ZrReO4 [I41md] by DFT-HSE06 => theoretical band gap E_g 1.83 eV